Task: estimate the MACE-MPA-0 (machine-learned potential) result for orthorhombic Sc5AsO4 (space group Immm, #71).
Answer: wavenumber of the lowest-lying optical phonon at the Brillouin zone centre (negative if imaginary) -135.1 cm⁻¹

Task: estimate the rVV10 result for cubic C4H12Br4FeP (space group F-43m, #216).
Answer: wavenumber of the lowest-lying optical phonon at the Brillouin zone centre (negative if imaginary) 39.46 cm⁻¹

Task: estimate the PET-OMAD-S (machine-learned potential) result for monoclinic Y2Sc3GaN6 (space group Pm, #6).
Answer: wavenumber of the lowest-lying optical phonon at the Brillouin zone centre (negative if imaginary) 47.58 cm⁻¹

Task: estimate the PBEsol result for cubic BYNO (Ba2YNbO6) (space group Fm-3m, #225) (biaxially strained by +1.6% in the (001) plane).
Answer: wavenumber of the lowest-lying optical phonon at the Brillouin zone centre (negative if imaginary) -100.6 cm⁻¹

Q: What does PET-OMat-S+D3(BJ) (machine-learned potential) give for monoclinic tetrafluorobenzene (C6H2F4) (space group P21/c, #14) (pressurized to 4 GPa)?
A: The wavenumber of the lowest-lying optical phonon at the Brillouin zone centre (negative if imaginary) is 64.52 cm⁻¹.

Q: What does MACE-MPA-0+D3(BJ) (machine-learned potential) give for tetragonal Na2O8IBr (space group I-4m2, #119) (remark: doubtful: it relaxed to a cell whose proportions differ from the given one's by over 8%)?
A: The wavenumber of the lowest-lying optical phonon at the Brillouin zone centre (negative if imaginary) is -110.6 cm⁻¹.

Task: estimate the MACE-MPA-0 (machine-learned potential) result for tetragonal Nb2FeIr (space group P4/mmm, #123).
Answer: wavenumber of the lowest-lying optical phonon at the Brillouin zone centre (negative if imaginary) 15.17 cm⁻¹

Task: estimate the rVV10 result for CH4N2O (space group P21212) (at 2 GPa).
Answer: wavenumber of the lowest-lying optical phonon at the Brillouin zone centre (negative if imaginary) 87.41 cm⁻¹

Q: What does MACE-MPA-0 (machine-learned potential) give for cubic La3HgO (space group Pm-3m, #221)?
A: The wavenumber of the lowest-lying optical phonon at the Brillouin zone centre (negative if imaginary) is 41.30 cm⁻¹.

Q: What does PET-OMat-S (machine-learned potential) give for tetragonal CrRePt6 (space group P4/mmm, #123)?
A: The wavenumber of the lowest-lying optical phonon at the Brillouin zone centre (negative if imaginary) is 78.74 cm⁻¹.

Task: estimate the BEEF-vdW result for TaNbN (space group P4/nmm).
Answer: wavenumber of the lowest-lying optical phonon at the Brillouin zone centre (negative if imaginary) 95.36 cm⁻¹

Task: estimate the vdW-DF3-opt2 result for trigonal Ca2PbBr6 (space group P-31m, #162).
Answer: wavenumber of the lowest-lying optical phonon at the Brillouin zone centre (negative if imaginary) 15.59 cm⁻¹

Task: estimate the LDA result for orthorhombic TaCrIrNi (space group Pmmm, #47).
Answer: wavenumber of the lowest-lying optical phonon at the Brillouin zone centre (negative if imaginary) 133.3 cm⁻¹

Task: estimate the PET-OMat-S (machine-learned potential) result for rhombohedral TiIrO3 (space group R-3m, #166).
Answer: wavenumber of the lowest-lying optical phonon at the Brillouin zone centre (negative if imaginary) -538.4 cm⁻¹

Q: What does rVV10 give for triclinic C28H24N2O4S4 (space group P-1, #2) (pressurized to 0.5 GPa) (remark: doubtful: the cell isn't fully relaxed)?
A: The wavenumber of the lowest-lying optical phonon at the Brillouin zone centre (negative if imaginary) is 49.19 cm⁻¹.

Q: What does PET-OMAD-S (machine-learned potential) give for rhombohedral Ga4Al3N2As5 (space group R3m, #160)?
A: The wavenumber of the lowest-lying optical phonon at the Brillouin zone centre (negative if imaginary) is 35.19 cm⁻¹.

Q: What does PBEsol give for orthorhombic TiCo6Pt5 (space group Cmmm, #65)?
A: The wavenumber of the lowest-lying optical phonon at the Brillouin zone centre (negative if imaginary) is 88.79 cm⁻¹.

Q: What does PET-OMAD-S (machine-learned potential) give for rhombohedral Nb3Mo3PbGe (space group R3, #146)?
A: The wavenumber of the lowest-lying optical phonon at the Brillouin zone centre (negative if imaginary) is 101.8 cm⁻¹.

Task: estimate the PBEsol result for Pb3SSe2 (space group P-3m1) (+1.5% biaxial strain in the (0001) plane).
Answer: wavenumber of the lowest-lying optical phonon at the Brillouin zone centre (negative if imaginary) 36.68 cm⁻¹

Task: estimate the PET-MAD-S 1.6 (machine-learned potential) result for monoclinic La4BiAs2Te (space group P2/m, #10).
Answer: wavenumber of the lowest-lying optical phonon at the Brillouin zone centre (negative if imaginary) 58.15 cm⁻¹

Q: What does WC give for orthorhombic GaBiO4 (space group Cmmm, #65)?
A: The wavenumber of the lowest-lying optical phonon at the Brillouin zone centre (negative if imaginary) is 14.40 cm⁻¹.

Q: What does PET-OMAD-S (machine-learned potential) give for rhombohedral Ti3WC2N2 (space group R-3m, #166)?
A: The wavenumber of the lowest-lying optical phonon at the Brillouin zone centre (negative if imaginary) is 115.5 cm⁻¹.

Task: estimate the rVV10 result for orthorhombic C6H15Cl3CuN2O (space group Pna21, #33) (pressurized to 1 GPa).
Answer: wavenumber of the lowest-lying optical phonon at the Brillouin zone centre (negative if imaginary) 34.77 cm⁻¹

Q: What does PBEsol give for monoclinic LaRuAl (space group C2/m, #12)?
A: The wavenumber of the lowest-lying optical phonon at the Brillouin zone centre (negative if imaginary) is 87.61 cm⁻¹.